When Y₅InN₆ (space group No. 10) is calculated with B3LYP, the mean atomic volume is 14.6 Å3/atom. When ordered Sn₀.₅Ge₀.₅Se₂ (space group No. 5) (under uniaxial strain of -2% in the [100] direction) is calculated with PET-OMat-S (machine-learned potential), the mean atomic volume is 31.9 Å3/atom.